DFT results

Formula  Case  Method  Remark  Result
the gas-phase reaction Bi(NCO)3 → Bi(NCO)2 + NCO  -  a collision-limit estimate on ωB97M-V//PBE0-D3(BJ)  not checked against measurements  log10(k∞,max/s⁻¹) at 200 °C -12.9; log10(k∞,max/s⁻¹) at 300 °C -7.3; log10(k∞,max/s⁻¹) at 400 °C -3.4
gas-phase reaction [Mg(OEt)2]2 → 2 Mg(OEt)2  -  a collision-limit estimate on ωB97M-V//PBE0-D3(BJ)  not checked against measurements  log10(k∞,max/s⁻¹) at 200 °C -11.3; log10(k∞,max/s⁻¹) at 300 °C -5.9; log10(k∞,max/s⁻¹) at 400 °C -2.1
gas-phase reaction [CdF2]2 → 2 CdF2  -  a collision-limit estimate on ωB97M(2)//PBE0-D3(BJ)  not checked against measurements  log10(k∞,max/s⁻¹) at 200 °C 1.1; log10(k∞,max/s⁻¹) at 300 °C 3.8; log10(k∞,max/s⁻¹) at 400 °C 5.7
the gas-phase reaction [AlFCl2]2 → 2 AlFCl2  -  a collision-limit estimate on r2SCAN-D4//PBE0-D3(BJ)  not checked against measurements  log10(k∞,max/s⁻¹) at 200 °C -1.7; log10(k∞,max/s⁻¹) at 300 °C 2.1; log10(k∞,max/s⁻¹) at 400 °C 4.7
gas-phase reaction Zr(NMe2)3(OiPr) → Zr(NMe2)2(OiPr) + NMe2  -  a collision-limit estimate on ωB97M-V//PBE0-D3(BJ)  not checked against measurements  log10(k∞,max/s⁻¹) at 200 °C -20.5; log10(k∞,max/s⁻¹) at 300 °C -13.5; log10(k∞,max/s⁻¹) at 400 °C -8.5
gas-phase reaction SiH3(NC4H8) → SiH3 + NC4H8  NC4H8: pyrrolidino  a collision-limit estimate on PBE0-D3(BJ)  not checked against measurements  log10(k∞,max/s⁻¹) at 200 °C -19.7; log10(k∞,max/s⁻¹) at 300 °C -13.0; log10(k∞,max/s⁻¹) at 400 °C -8.3
gas-phase reaction ZnCl(NC4H8) → ZnCl + NC4H8  NC4H8: pyrrolidino  a collision-limit estimate on ωB97M-V//PBE0-D3(BJ)  not checked against measurements; unsure, as CCSD(T) disagrees  log10(k∞,max/s⁻¹) at 200 °C -11.4; log10(k∞,max/s⁻¹) at 300 °C -6.1; log10(k∞,max/s⁻¹) at 400 °C -2.4
gas-phase reaction InCpMe2 → InMe2 + Cp  -  a collision-limit estimate on ωB97M(2)//PBE0-D3(BJ)  not checked against measurements  log10(k∞,max/s⁻¹) at 200 °C -9.3; log10(k∞,max/s⁻¹) at 300 °C -4.2; log10(k∞,max/s⁻¹) at 400 °C -0.7
gas-phase reaction GeCl3(NHMe) → GeCl3 + NHMe  -  a collision-limit estimate on r2SCAN-D4//PBE0-D3(BJ)  not checked against measurements  log10(k∞,max/s⁻¹) at 200 °C -13.4; log10(k∞,max/s⁻¹) at 300 °C -7.8; log10(k∞,max/s⁻¹) at 400 °C -3.8
gas-phase reaction [InCl2Br]2 → 2 InCl2Br  -  a collision-limit estimate on r2SCAN-D4//PBE0-D3(BJ)  not checked against measurements  log10(k∞,max/s⁻¹) at 200 °C 5.3; log10(k∞,max/s⁻¹) at 300 °C 7.8; log10(k∞,max/s⁻¹) at 400 °C 9.5
gas-phase reaction Sn(OiPr)4 → Sn(OiPr)3 + OiPr  -  a collision-limit estimate on PBE0-D3(BJ)  not checked against measurements  log10(k∞,max/s⁻¹) at 200 °C -12.5; log10(k∞,max/s⁻¹) at 300 °C -6.7; log10(k∞,max/s⁻¹) at 400 °C -2.6
gas-phase reaction [LuH3]2 → 2 LuH3  -  a collision-limit estimate on CCSD(T)//PBE0-D3(BJ)  not checked against measurements  log10(k∞,max/s⁻¹) at 200 °C -9.4; log10(k∞,max/s⁻¹) at 300 °C -4.4; log10(k∞,max/s⁻¹) at 400 °C -0.9
the gas-phase reaction TaF4(OH) → TaF4 + OH  -  a collision-limit estimate on ωB97M(2)//PBE0-D3(BJ)  not checked against measurements  log10(k∞,max/s⁻¹) at 200 °C -35.6; log10(k∞,max/s⁻¹) at 300 °C -26.3; log10(k∞,max/s⁻¹) at 400 °C -19.8
gas-phase reaction Pt(MeCp)2 → Pt(MeCp) + MeCp  -  a collision-limit estimate on r2SCAN-D4//PBE0-D3(BJ)  not checked against measurements  log10(k∞,max/s⁻¹) at 200 °C -12.1; log10(k∞,max/s⁻¹) at 300 °C -6.3; log10(k∞,max/s⁻¹) at 400 °C -2.2
gas-phase reaction AlMe2(NHtBu) → AlMe2 + NHtBu  -  a collision-limit estimate on ωB97M-V//PBE0-D3(BJ)  not checked against measurements  log10(k∞,max/s⁻¹) at 200 °C -28.2; log10(k∞,max/s⁻¹) at 300 °C -19.8; log10(k∞,max/s⁻¹) at 400 °C -13.9
gas-phase reaction InMe2(SMe) → InMe2 + SMe  -  a collision-limit estimate on CCSD(T)//PBE0-D3(BJ)  not checked against measurements  log10(k∞,max/s⁻¹) at 200 °C -15.4; log10(k∞,max/s⁻¹) at 300 °C -9.5; log10(k∞,max/s⁻¹) at 400 °C -5.3
gas-phase reaction GeH3(OMe) → GeH2(OMe) + H  -  a collision-limit estimate on CCSD(T)//PBE0-D3(BJ)  not checked against measurements  log10(k∞,max/s⁻¹) at 200 °C -21.8; log10(k∞,max/s⁻¹) at 300 °C -15.0; log10(k∞,max/s⁻¹) at 400 °C -10.2
the gas-phase reaction SiH3(hmds) → SiH3 + hmds  hmds: bis(trimethylsilyl)amido  a collision-limit estimate on CCSD(T)//PBE0-D3(BJ)  not checked against measurements  log10(k∞,max/s⁻¹) at 200 °C -30.0; log10(k∞,max/s⁻¹) at 300 °C -21.4; log10(k∞,max/s⁻¹) at 400 °C -15.3
gas-phase reaction Hf(NH2)2(NMe2)2 → Hf(NH2)2(NMe2) + NMe2  -  a collision-limit estimate on r2SCAN-D4//PBE0-D3(BJ)  not checked against measurements  log10(k∞,max/s⁻¹) at 200 °C -20.2; log10(k∞,max/s⁻¹) at 300 °C -13.3; log10(k∞,max/s⁻¹) at 400 °C -8.5
gas-phase reaction LaI2 → LaI + I  -  a collision-limit estimate on ωB97M(2)//PBE0-D3(BJ)  not checked against measurements; a ground state's spin is unsure  log10(k∞,max/s⁻¹) at 200 °C -25.5; log10(k∞,max/s⁻¹) at 300 °C -18.4; log10(k∞,max/s⁻¹) at 400 °C -13.4
gas-phase reaction InCl2(SMe) → InCl2 + SMe  -  a collision-limit estimate on r2SCAN-D4//PBE0-D3(BJ)  not checked against measurements  log10(k∞,max/s⁻¹) at 200 °C -10.1; log10(k∞,max/s⁻¹) at 300 °C -5.1; log10(k∞,max/s⁻¹) at 400 °C -1.6
the gas-phase reaction ScHCl2 → ScCl2 + H  -  a collision-limit estimate on ωB97M-V//PBE0-D3(BJ)  not checked against measurements  log10(k∞,max/s⁻¹) at 200 °C -15.6; log10(k∞,max/s⁻¹) at 300 °C -10.1; log10(k∞,max/s⁻¹) at 400 °C -6.2
gas-phase reaction MnCp(CO)2(NCMe) → MnCp(CO)(NCMe) + CO  NCMe: acetonitrile  a collision-limit estimate on r2SCAN-D4//PBE0-D3(BJ)  not checked against measurements  log10(k∞,max/s⁻¹) at 200 °C -2.6; log10(k∞,max/s⁻¹) at 300 °C 1.3; log10(k∞,max/s⁻¹) at 400 °C 4.0
the gas-phase reaction ScCl3(thf) → ScCl3 + THF  thf: tetrahydrofuran  a collision-limit estimate on r2SCAN-D4//PBE0-D3(BJ)  not checked against measurements  log10(k∞,max/s⁻¹) at 200 °C 0.7; log10(k∞,max/s⁻¹) at 300 °C 3.7; log10(k∞,max/s⁻¹) at 400 °C 5.8
the gas-phase reaction HfCl3Br → HfCl2Br + Cl  -  a collision-limit estimate on ωB97M(2)//PBE0-D3(BJ)  not checked against measurements  log10(k∞,max/s⁻¹) at 200 °C -38.2; log10(k∞,max/s⁻¹) at 300 °C -28.5; log10(k∞,max/s⁻¹) at 400 °C -21.8
the gas-phase reaction Ru(dmbd)(CO)3 → Ru(dmbd)(CO)2 + CO  dmbd: 2,3-dimethylbutadiene  a collision-limit estimate on ωB97M(2)//PBE0-D3(BJ)  not checked against measurements  log10(k∞,max/s⁻¹) at 200 °C -1.0; log10(k∞,max/s⁻¹) at 300 °C 2.4; log10(k∞,max/s⁻¹) at 400 °C 4.8
gas-phase reaction Si(NH2)3(NMe2) → Si(NH2)3 + NMe2  -  a collision-limit estimate on r2SCAN-D4//PBE0-D3(BJ)  not checked against measurements  log10(k∞,max/s⁻¹) at 200 °C -21.1; log10(k∞,max/s⁻¹) at 300 °C -13.8; log10(k∞,max/s⁻¹) at 400 °C -8.8
the gas-phase reaction Zr(CH2SiMe3)(NMe2)3 → Zr(NMe2)3 + CH2SiMe3  -  a collision-limit estimate on CCSD(T)//PBE0-D3(BJ)  not checked against measurements  log10(k∞,max/s⁻¹) at 200 °C -15.2; log10(k∞,max/s⁻¹) at 300 °C -8.9; log10(k∞,max/s⁻¹) at 400 °C -4.5
the gas-phase reaction HfCl3(OAc) → HfCl3 + OAc  -  a collision-limit estimate on ωB97M-V//PBE0-D3(BJ)  not checked against measurements  log10(k∞,max/s⁻¹) at 200 °C -41.5; log10(k∞,max/s⁻¹) at 300 °C -30.9; log10(k∞,max/s⁻¹) at 400 °C -23.4
gas-phase reaction [AlHMe2]2 → 2 AlHMe2  -  a collision-limit estimate on ωB97M(2)//PBE0-D3(BJ)  not checked against measurements  log10(k∞,max/s⁻¹) at 200 °C 3.8; log10(k∞,max/s⁻¹) at 300 °C 6.5; log10(k∞,max/s⁻¹) at 400 °C 8.4
the gas-phase reaction InH2(NCO) → InH2 + NCO  -  a collision-limit estimate on CCSD(T)//PBE0-D3(BJ)  not checked against measurements  log10(k∞,max/s⁻¹) at 200 °C -26.3; log10(k∞,max/s⁻¹) at 300 °C -18.7; log10(k∞,max/s⁻¹) at 400 °C -13.3
gas-phase reaction Co2(CO)8 → 2 Co(CO)4  -  a collision-limit estimate on PBE0-D3(BJ)  not checked against measurements; the dimer is a loose pair; at the collision or kT/h limit  log10(k∞,max/s⁻¹) at 300 °C 13.1; log10(k∞,max/s⁻¹) at 400 °C 13.1